formula; symmetry; system; method; remark; result
tetragonal BaCu2B2 (barium copper boride); #139; -; DFT-PBEsol; -; "electronic density of states near the Fermi level (within about 0.2 eV) 0.344 states/eV per atom; VRH shear modulus G 39.70 GPa; Hill-averaged Young's modulus 101.6 GPa; stiffness matrix element C11 186.0 GPa; stiffness matrix element C12 -3.55 GPa; stiffness matrix element C13 51.14 GPa"
tetragonal SnP; -; -; DFT (LDA); -; "electronic density of states near the Fermi level (within about 0.2 eV) 0.242 states/eV per atom; Fermi velocity averaged over the Fermi surface 13.84 10⁵ m/s"
B2 RuAl; #221; -4.5% [111] uniaxial strain; rev-vdW-DF2; -; "electronic density of states near the Fermi level (within about 0.2 eV) 0.764 states/eV per atom; Fermi velocity averaged over the Fermi surface 5.677 10⁵ m/s; E_strain 31.74 meV/atom; σ_uniaxial (tensile > 0) -17.77 GPa"
trigonal AgGaTe2 (silver gallium telluride); #156; at the lattice parameters of InGaTe2; r2SCAN+rVV10; -; electronic density of states near the Fermi level (within about 0.2 eV) 0.715 states/eV per atom
orthorhombic ZrV2C2 (zirconium vanadium carbide); #71; -; r2SCAN+D3(BJ); -; electronic density of states near the Fermi level (within about 0.2 eV) 0.354 states/eV per atom
Pd6Ag2B; Fm-3m; -; SCAN; doubtful; electronic density of states near the Fermi level (within about 0.2 eV) 0.323 states/eV per atom
cubic Pt2Al intermetallic; #225; -; r2SCAN-L; -; "electronic density of states near the Fermi level (within about 0.2 eV) 0.312 states/eV per atom; Fermi velocity averaged over the Fermi surface 9.598 10⁵ m/s"
PtGaGe; F-43m; -; DFT-PBEsol; -; "electronic density of states near the Fermi level (within about 0.2 eV) 0.331 states/eV per atom; Fermi velocity averaged over the Fermi surface 9.196 10⁵ m/s; VRH shear modulus G 25.18 GPa; Hill-averaged Young's modulus 70.99 GPa; stiffness matrix element C11 157.8 GPa; stiffness matrix element C12 118.2 GPa"